{"formula": "O vacancy in the interfacial region of orthorhombic Hf0.5Zr0.5O2(100) on amorphous SiO2", "case": "interface 2, depth 4.6 Å into a-SiO2, 2 silicon neighbors", "xc": "TASK", "remark": "one site in one model; shallow levels aren't counted", "stable charge with the Fermi level at the VBM of orthorhombic Hf0.5Zr0.5O2 [e]": 2, "stable charge with the Fermi level at the CBM of orthorhombic Hf0.5Zr0.5O2 [e]": 0.00}